Formula, Method, Remark, Result
"a-Ge–Sb–Te (30 at.% Ge, 25 at.% Sb and 45 at.% Te)", r²SCAN with HSE06's shift, a learned potential made the glass, optical constant n at 1550 nm 5.096
"a-Ge–As–Se (39 at.% Ge, 23 at.% As and 38 at.% Se)", r²SCAN with HSE06's shift, a learned potential made the glass, optical constant n at 1550 nm 3.588
amorphous As46Ge21Se33, r²SCAN with HSE06's shift, "a learned potential made the glass; this method failed a lab check: Tauc gap, between like materials", calculated Tauc band gap 1.14 eV
"a-Si-Sr-La-O-N (cation ratio Si:Sr:La = 59:24:17, N/(N+O) = 0.34)", DFT-r2SCAN, a learned potential made the glass, dielectric constant κ (static) 11.7
"a-Si0.378C0.622:H (18 at.% H, density 2.512 g/cm³)", r²SCAN with HSE06's shift, a learned potential made the glass; this method failed a lab check: refractive index, optical constant n at 633 nm 2.498
"a-Si-Mg-O-N (cation ratio Si:Mg = 83:17, N/(N+O) = 0.06)", r²SCAN+rVV10, a learned potential made the glass, density 2.440 g/cm³; Young's modulus E 82.8 GPa; average cation coordination 4.09; average distance between bonded atoms 1.704 Å; formation energy relative to the pure elements -2.82 eV/atom
"a-C:H (49 at.% H, density 1.716 g/cm³)", r²SCAN+rVV10, a learned potential made the glass, Young's modulus E 91.6 GPa; mean coordination number 3.47; average distance between bonded atoms 1.483 Å; formation energy relative to the pure elements 0.0722 eV/atom; P 7.8 GPa
"a-Si0.137B0.863:H (27 at.% H, density 2.203 g/cm³)", r²SCAN+rVV10, a learned potential made the glass, Young's modulus E 211 GPa; mean coordination number 5.86; average distance between bonded atoms 1.814 Å; formation energy relative to the pure elements 0.139 eV/atom; P 10 GPa
"a-Ga–Te–S (10 at.% Ga, 85 at.% Te and 5 at.% S)", r²SCAN with HSE06's shift, a learned potential made the glass, optical constant n at 1550 nm 4.583
"a-Sb–Se–S (40 at.% Sb, 32 at.% Se and 28 at.% S)", r²SCAN with HSE06's shift, a learned potential made the glass, optical constant n at 1550 nm 3.026
"a-Ge–Si–Se–S (23 at.% Ge, 29 at.% Si, 24 at.% Se and 24 at.% S)", r²SCAN with HSE06's shift, "a learned potential made the glass; this method failed a lab check: Tauc gap, between like materials", calculated Tauc band gap 1.46 eV
"a-Si-Al-Ba-O-N (cation ratio Si:Al:Ba = 83:10:7, N/(N+O) = 0.65)", DFT-r2SCAN, a learned potential made the glass, dielectric constant κ (static) 8.25
"a-Ge–Sb–Te–Se (25 at.% Ge, 17 at.% Sb, 14 at.% Te and 44 at.% Se)", DFT-r2SCAN, a learned potential made the glass, dielectric constant κ (static) 22.1
amorphous Hf57Al27Ti16 oxide, r²SCAN+rVV10, a learned potential made the glass, density 7.295 g/cm³; Young's modulus E 149 GPa; average cation coordination 5.82; average distance between bonded atoms 2.021 Å; formation energy relative to the pure elements -3.53 eV/atom
"a-Ni–B–P (52 at.% Ni, 40 at.% B and 8 at.% P)", DFT-r2SCAN, a learned potential made the glass, density 6.817 g/cm³; mean coordination number 10.3; average distance between bonded atoms 2.256 Å; formation energy relative to the pure elements -0.133 eV/atom
a-Ga-In-Zn-O (cation ratio Ga:In:Zn = 55:23:22), r²SCAN with HSE06's shift, a learned potential made the glass, optical constant n at 633 nm 1.960
amorphous Si90B10 oxide, r²SCAN+rVV10, a learned potential made the glass, density 2.159 g/cm³; Young's modulus E 58.9 GPa; average cation coordination 3.91; average distance between bonded atoms 1.602 Å; formation energy relative to the pure elements -2.92 eV/atom
"a-Ge–As–Sb–Se (5 at.% Ge, 24 at.% As, 5 at.% Sb and 66 at.% Se)", r²SCAN with HSE06's shift, "a learned potential made the glass; this method failed a lab check: Tauc gap, between like materials", calculated Tauc band gap 1.67 eV
a-LaSiTeOx (La:Si:Te = 50:27:23), DFT-r2SCAN, a learned potential made the glass, dielectric constant κ (static) 16.9
"amorphous tin tungsten zinc oxide (W/(Sn+W+Zn) = 0.14, Zn/(Sn+W+Zn) = 0.1)", r²SCAN with HSE06's shift, a learned potential made the glass, calculated Tauc band gap 3.01 eV; optical constant n at 633 nm 2.047
amorphous Si8As7Se76.5Te8.5, a learned potential, -, density 4.069 g/cm³; atom density 31.12 atoms/nm³; mean coordination number 2.242
a-B7H3 (density 2.133 g/cm³), r²SCAN+rVV10, a learned potential made the glass, Young's modulus E 258 GPa; mean coordination number 6.25; average distance between bonded atoms 1.755 Å; formation energy relative to the pure elements 0.140 eV/atom; P 17 GPa
"a-Ga–Ge–Se (14 at.% Ga, 38 at.% Ge and 48 at.% Se)", r²SCAN with HSE06's shift, "a learned potential made the glass; this method failed a lab check: Tauc gap, between like materials", calculated Tauc band gap 0.898 eV
"Co–Nb–Ge metallic glass (72 at.% Co, 16 at.% Nb and 12 at.% Ge)", DFT-r2SCAN, a learned potential made the glass, density 8.864 g/cm³; mean coordination number 12.4; average distance between bonded atoms 2.594 Å; formation energy relative to the pure elements 0.0385 eV/atom